Computed values

PBEsol on HSE06 geometries predicts that a Si dangling bond (backed by three N) with P in place of the Si (charge 0; 2.1 Å into the amorphous Si3N4 from the interface; nearest its centre are P at 0.0 Å, N at 1.7 Å and N at 1.7 Å) in a stack of SiO2/Si3N4 (remark: atoms' shifts narrowly missed their lab check; one small model of the interface) has an initial-state N 1s binding-energy shift caused by the defect (one atom 3.6 Å from the defect's centre) of 0.02 eV.

PBEsol on r2SCAN geometries gives interstitial O (3.3 Å into the electrode from the electrode's outer plane; nearest its centre are O at 0.0 Å, Ta at 2.0 Å and Ta at 2.0 Å) in a stack of TaN(001)/a-SiO2/TaN(001) stack with 4.0 extra O atoms per nm² (remark: atoms' shifts narrowly missed their lab check; one small model of the interface; includes a wider rearrangement of the stack) an initial-state N 1s binding-energy shift caused by the defect (one atom 2.4 Å from the defect's centre, the highest in value of 3 sorts there) of -0.59 eV, an initial-state N 1s binding-energy shift caused by the defect (one atom 3.2 Å from the defect's centre) of -1.34 eV, an initial-state N 1s binding-energy shift caused by the defect (one atom 3.4 Å from the defect's centre) of -0.06 eV, an initial-state Ta 4f binding-energy shift caused by the defect (one atom 3.4 Å from the defect's centre, the lower in value of 2 sorts there) of -0.31 eV, an initial-state Ta 4f binding-energy shift caused by the defect (mean over 2 atoms 3.4 Å from the defect's centre, the higher in value of 2 sorts there) of -0.11 eV and an initial-state N 1s binding-energy shift caused by the defect (one atom 3.5 Å from the defect's centre) of 0.23 eV.